DFT results

r²SCAN+rVV10 run on Ba2MgAs2 (Ibam) finished: elastic shear modulus = 19 GPa, elastic modulus = 49 GPa
r²SCAN run on Th3P4-type La3S4 finished: net magnetic moment μ = 0.0 Bohr magnetons per atom
GGA-PBEsol run on CrRu3 (P6_3/mmc, hexagonal) finished: atomic volume = 13 Å^3/atom
derived from AMSET without the carriers' screening of phonons (r²SCAN's bands fitted to HSE06's, with spin-orbit coupling), and from the phonons' Boltzmann equation (r²SCAN) run on Zn2TeSe (R3m) finished: p-type zT_max at 900 K with κ_lat extrapolated from 300 K = 0.208